Computed values

## Cu at the Σ7 (0001) twist grain boundary in hcp Ru, one solute atom per 1.33 nm²
DFT-PBEsol results
remark: the same calculation in r2SCAN missed its lab check
minimum segregation energy over all sites, relative to a substitutional site in bulk Ru (negative if bound): -0.58 eV